## gaseous MoOCl2F2
ωB97X-D3(BJ) results
permanent electric dipole moment (μ): 0.10 D

## gaseous Rh(NH2)3F3
ωB97X-D3(BJ) results
remark: spin-contaminated
permanent electric dipole moment (μ): 4.03 D

## gaseous Co((CH3)3CNH)(CO)3
ωB97X-D3(BJ) results
remark: a ground state's spin is unsure
permanent electric dipole moment (μ): 0.27 D

## gaseous V(NtBu)F3, name: (tert-butylimido)trifluorovanadium
ωB97M-V without VV10//ωB97X-D3(BJ) results
magnitude of the dipole moment: 4.14 D

## gaseous VO(SiHCl2)Cl2
ωB97X-D3(BJ) results
remark: a species has a lower, rearranged form
permanent electric dipole moment (μ): 0.70 D

## gaseous Nb(NH2)4F
ωB97X-D3(BJ) results
permanent electric dipole moment (μ): 3.08 D

## gaseous WBr2F3
ωB97X-D3(BJ) results
permanent electric dipole moment (μ): 0.47 D

## gaseous IrH2(Me-amd)(CO), Me-amd: N,N'-dimethylacetamidinate
ωB97X-D3(BJ) results
permanent electric dipole moment (μ): 4.60 D

## gaseous La(C12H19)3 (C12H19 has SMILES Cc1c(C)c(C)[c-](C(C)C)c1C), from the crystal with space group C2/c, 4 formula units per primitive cell
rev-vdW-DF2 results
net dipole moment: 0.33 D
⟨La–C⟩: 2.921 Å

## gaseous W(NH2)3Cl3
ωB97X-D3(BJ) results
permanent electric dipole moment (μ): 7.90 D

## gaseous Si(CH3)3(OCH(CH3)2)
ωB97X-D3(BJ) results
permanent electric dipole moment (μ): 1.06 D

## gaseous Zr2(C7H17N2O)2(OiPr)6 (C7H17N2O has SMILES CN(C)CC([O-])CN(C)C), from the crystal with space group C2/c, 4 formula units per primitive cell, an ordered model of a disordered crystal
rev-vdW-DF2 results
net dipole moment: 3.74 D
⟨Zr–O⟩: 2.114 Å
⟨Zr–N⟩: 2.524 Å
mean bridged Zr–Zr separation: 3.297 Å

## gaseous Si(NH2)(OCH3)3
ωB97X-D3(BJ) results
permanent electric dipole moment (μ): 1.17 D

## gaseous Mg(NEtMe)2, name: bis(ethylmethylamido)magnesium
ωB97M-V without VV10//ωB97X-D3(BJ) results
magnitude of the dipole moment: 0.01 D

## gaseous Sn(PH2)Cl
ωB97X-D3(BJ) results
permanent electric dipole moment (μ): 2.87 D

## gaseous WH(CH3O)(CO)5
ωB97X-D3(BJ) results
permanent electric dipole moment (μ): 0.46 D